First-principles data

When an antimony-for-bismuth substitution (site 3 of 3) in Bi$_{3}$InS$_{6}$ (Cm, No. 8) (1/9 substitution) is calculated with MS0 (remark: doubtful: it includes the strain energy of another functional's geometry), the substitutional energy is 0.2 eV. When Sb substituting for Ta in Ta2Co (I4/mcm) (1 in 16) is calculated with OFR2, the density of electronic states g(E) within roughly 0.4 eV on either side of the Fermi level is 0.935 states/eV per atom. When neutral magnesium on the nickel site in MgRh$_{2}$Ni (I$\bar{4}$m2, No. 119) (32 atoms per supercell) is calculated with WC, the density of electronic states g(E) within roughly 0.4 eV on either side of the Fermi level is 1.074 states/eV per atom. We ran N12 on a neutral missing lanthanum atom in CsLaCdTe$_{3}$ (Cmcm, No. 63) (36 atoms per supercell) (remark: doubtful: the moment doesn't fit the electron count, so bands are partly filled on this k-mesh) and found that its total magnetic moment per cell is 0.503 Bohr magnetons and its maximum local spin moment is 0.052 Bohr magnetons.